First-principles data

| formula | space group | system | functional | remark | lowest phonon resonance frequency (sharp or broad resonance) in the scattering phase shifts [THz] |
|---|---|---|---|---|---|
| 4H-SiC | P63mc | Fe on Si's site, 4H polytype, hexagonal (h) Si site, neutral | HSE06 (partly with r2SCAN force constants) + T-matrix | not checked against measurements; from a small supercell, whose images affect the defect strongly | 7.6 |
| indium gallium zinc oxide (ZnInGaO₄) | R3m | erbium dopant on an indium site, modeled as ordered, uncharged defect | PBEsol (partly with r2SCAN force constants) + T-matrix | not checked against measurements; the real, disordered material conducts heat much less well | 2.0 |
| diamond cubic Si | Fd-3m | interstitial Pd, neutral | r2SCAN + T-matrix | not checked against measurements; rough, as an atom is too loosely held to be harmonic | 1.2 |
| tetragonal GeO₂ | - | Bᵢ, charge state +3 | HSE06 (partly with r2SCAN force constants) + T-matrix | not checked against measurements; the defect's scattering is probably a little low; a charged defect's resonance can depend on the cell's size | 6.2 |